Computed values

* HfZrCN (P3m1), W substituting for Hf (next to 6 C), 1 in 8: optPBE-vdW density of electronic states g(E) within roughly 0.4 eV on either side of the Fermi level 0.284 states/eV per atom